cubic Ca₂PdAu [Fm3̄m]; r2SCAN; density of electronic states g(E) within roughly 0.2 eV on either side of the Fermi level 0.462 states/eV per atom; average electron speed at the Fermi level 7.037 10⁵ m/s
tetragonal MgY₄In₃ (100) [I4/mmm], 7.9 Å slab; HSE06; density of electronic states g(E) within roughly 0.2 eV on either side of the Fermi level 0.725 states/eV per atom
rhombohedral RhPd₄ (101̄1) [R3̄m], 9.4 Å slab; GAM; density of electronic states g(E) within roughly 0.2 eV on either side of the Fermi level 2.087 states/eV per atom
rhombohedral La₂SbSe (112̄0) [R3̄m], 11.1 Å slab; PBEsol; density of electronic states g(E) within roughly 0.2 eV on either side of the Fermi level 0.507 states/eV per atom
SrScP, thin (100)-oriented layer, about 10 Å thick, orientation given in the ordered crystal's axes, with yttrium in place of the outermost scandium; HSE12s+SOC; density of electronic states g(E) within roughly 0.2 eV on either side of the Fermi level 0.535 states/eV per atom
Ti4Fe2As3 [Amm2], (010) surface, 11.1 Å film; r2SCAN (remark: doubtful); density of electronic states g(E) within roughly 0.2 eV on either side of the Fermi level 0.509 states/eV per atom; spin polarization ratio near the Fermi energy -27.80 %; max. atomic spin moment m_s 3.026 Bohr magnetons
rhombohedral IrCo₂Al₄ (0001) [R3̄m], 19.4 Å slab; r2SCAN+rVV10; density of electronic states g(E) within roughly 0.2 eV on either side of the Fermi level 0.582 states/eV per atom
B1 americium phosphide (110), 6.0 Å slab; HSEsol; density of electronic states g(E) within roughly 0.2 eV on either side of the Fermi level 0.368 states/eV per atom; spin polarization ratio near the Fermi energy 74.41 %; max. atomic spin moment m_s 6.093 Bohr magnetons
YbZnSn, (11-20) film, about 9 Å thick; PBEsol (remark: doubtful); density of electronic states g(E) within roughly 0.2 eV on either side of the Fermi level 2.248 states/eV per atom
tetragonal CeTiGe (100) [I4/mmm], 4.0 Å slab; PBEsol; density of electronic states g(E) within roughly 0.2 eV on either side of the Fermi level 3.541 states/eV per atom; spin polarization ratio near the Fermi energy 61.14 %; max. atomic spin moment m_s 0.936 Bohr magnetons
orthorhombic TaWMo₂ (010) [Immm], 4.5 Å slab; r2SCAN; density of electronic states g(E) within roughly 0.2 eV on either side of the Fermi level 1.291 states/eV per atom
hexagonal ZrOsAs (101̄0) [P6̄2m], 5.7 Å slab; PBEsol; density of electronic states g(E) within roughly 0.2 eV on either side of the Fermi level 0.699 states/eV per atom
tetragonal Mg₃AgCu₂ [P4/mmm]; LDA; density of electronic states g(E) within roughly 0.2 eV on either side of the Fermi level 0.306 states/eV per atom
trigonal HfTa₃C₂As₂ (112̄0) [P3m1], 5.0 Å slab; HISS; density of electronic states g(E) within roughly 0.2 eV on either side of the Fermi level 0.397 states/eV per atom
TiTaNb2N4 [P4mm]; MVS; density of electronic states g(E) within roughly 0.2 eV on either side of the Fermi level 0.422 states/eV per atom
CaMgAu2 [P4/mmm]; r2SCAN+SOC; density of electronic states g(E) within roughly 0.2 eV on either side of the Fermi level 0.365 states/eV per atom; average electron speed at the Fermi level 8.325 10⁵ m/s
CaNi₂Ga₂, thin (100)-oriented layer, thickness ~8 Å, Sr replacing the outermost Ca atoms; vdW-DF3-opt2; density of electronic states g(E) within roughly 0.2 eV on either side of the Fermi level 0.582 states/eV per atom
tetragonal Au₈Ag (110) [I4/mmm], 18.3 Å slab; LDA (remark: doubtful); density of electronic states g(E) within roughly 0.2 eV on either side of the Fermi level 0.250 states/eV per atom
orthorhombic WCrB (100) [Pnma], 8.8 Å slab; r2SCAN; density of electronic states g(E) within roughly 0.2 eV on either side of the Fermi level 0.647 states/eV per atom
orthorhombic TiTaW₂ [Imm2]; r2SCAN+rVV10; density of electronic states g(E) within roughly 0.2 eV on either side of the Fermi level 0.868 states/eV per atom; average electron speed at the Fermi level 4.300 10⁵ m/s
Ru5Rh [R32], (10-10) surface, 5.4 Å film; PBEsol; density of electronic states g(E) within roughly 0.2 eV on either side of the Fermi level 1.571 states/eV per atom
AgCu5 [Cmmm], (010) surface, 21.9 Å film; r2SCAN+SOC (remark: doubtful); density of electronic states g(E) within roughly 0.2 eV on either side of the Fermi level 0.248 states/eV per atom
trigonal CrMoCN [P3m1]; r2SCAN; density of electronic states g(E) within roughly 0.2 eV on either side of the Fermi level 0.374 states/eV per atom
Ti3Mo3Ge2Si [P-62m], (10-10) surface, 12.0 Å film; LDA; density of electronic states g(E) within roughly 0.2 eV on either side of the Fermi level 0.844 states/eV per atom